Simulation summary

- sodium lutetium sulfide in R-3m, No. 166: PBEsol minimum optical phonon frequency ω_min at the Γ point (imaginary modes negative) 121.3 cm^-1, average ε∞ 5.507, direction-averaged n(0) 2.347, double refraction (ne − no) -0.344
- OsSi4P4 in P1, +3% uniaxial strain along [010]: r2SCAN calculated band gap 1.66 eV
- Pt₃P₂ in P-4m2, No. 115: r2SCAN ρλ along the c-axis 12.33 10⁻¹⁶ Ω m²
- LiCd2AlSe4 in I-4, at 2 GPa: r2SCAN static dielectric constant 8.3
- Zr2AgAl in Pmmm: HSE06 (remark: doubtful: it includes the strain energy of another functional's geometry) formation enthalpy -0.24 eV atom⁻¹
- ZrTiAgIn in P4mm, No. 99: MACE-MPA-0 (machine-learned potential) formation enthalpy -0.10 eV atom⁻¹
- TiSnTe in P4/nmm, No. 129: AM05 formation enthalpy -0.47 eV atom⁻¹
- ZrRu₂Si₂ in I4/mmm, No. 139: PBEsol (remark: without LO-TO splitting) top zone-centre optical mode 492 cm^-1
- SnTaF6 in Fm-3m, on the lattice of FeTaF6: r2SCAN mean NN distance 1.922 Å, average of the 6 shortest interatomic distances from the Sn site 2.121 Å
- YCu4Zn2 in I4/mmm, +1.5% biaxial strain in the (001) plane: r2SCAN εzz (z normal to the (001) plane) -0.866 %
- Sr2CuO2Cl in R-3m, on the lattice of Sr2CuO2Br: HSE06 calculated band gap 4.02 eV
- ordered In₀.₂₅Al₀.₇₅P in Amm2, No. 38, at 6 GPa: r2SCAN d_max from In to its first coordination shell 2.469 Å, relative change in volume ΔV/V0 -6.036 %